Task: estimate the GGA-PBEsol result for Ni3Pd (space group Fm-3m, #225) (at a pressure of 4 GPa).
Answer: electronic density of states near the Fermi level (within about 0.2 eV) 1.620 states/eV per atom, spin polarization P close to the Fermi level -65.69 % and maximum local spin moment 0.685 μB

Task: estimate the r²SCAN result for Cl2F3Li5 (space group R-3m, #166) (at a pressure of 3 GPa).
Answer: average electron effective mass 0.76 mₑ